Calculated properties

According to DD-RSH-CAM, the point defect V_O in monoclinic ZnWO4 (4g site at (0.28, 0.39, 0.06)) (remark: further charges may be stable) has a transition level above valence band (+2/+1) of 3.82 eV, a transition level below conduction band (+2/+1) of 1.66 eV, a transition level above valence band (+1/0) of 4.28 eV, a transition level below conduction band (+1/0) of 1.20 eV, a transition level above valence band (0/-2) of 4.86 eV and a transition level below conduction band (0/-2) of 0.63 eV.
At the r2SCAN with HSE06 band edges level, the point defect N_O in wolframite-type InVO4 (space group P2/c) (4g site at (0.25, 0.12, 0.61)) shows an emission width at 300 K (electron capture at charge 0) of 0.62 eV.
According to r²SCAN, a (001)-oriented surface of Fe3Ni2 (space group Immm) (Fe-terminated, with Ni, Fe and Ni beneath) has a surface energy of 2.39 J/m².
According to r2SCAN+rVV10 with HSE06 band edges, the point defect Zr_Y in SrY2S4 (space group Cmcm) (at the allowed chemical potentials that minimize its formation energy) (remark: further charges may be stable) has a formation energy with Fermi level at valence band top (charge +1) of -1.72 eV and a formation energy with Fermi level at valence band top (charge 0) of 0.14 eV.
According to r²SCAN, a (131)-oriented surface of Sc6Se2S3 (space group C2/m) (Sc6Se2S3-terminated, with Sc6Se2S3 beneath) has a surface energy of 0.63 J/m².
According to r²SCAN, the (100) surface of Y4AuAl12 (space group Im-3m) (ending in AuAl8 over Al and, on the other side, ending in Al over Y4Al2) has a mean surface energy of 1.28 J/m² and a mean tensile surface stress averaged over directions of 2.2 N/m.
At the HSE06 level, the (112) surface of BiPS4 (space group Ibca) (ending in 2 S over half a plane of S and 2 S, from the bulk band edges) shows an ionization potential of 6.88 eV.
According to HSE06, a (210)-oriented surface of Ca6HfO8 (space group Fm-3m) (O-terminated, with Ca2HfO2 beneath, from the bulk band edges) has an electron affinity of 0.21 eV.